Simulation summary

Q: What does r2SCAN meta-GGA give for Si (Fd-3m) with In on 0.781% of the Si sites (3.9×10²⁰ cm⁻³) (periodic array of neutral dopants, at the undoped r2SCAN lattice) (remark: not checked against measurements)?
A: The calculated change in the band gap from the dopants' lattice strain alone is 0.008 eV.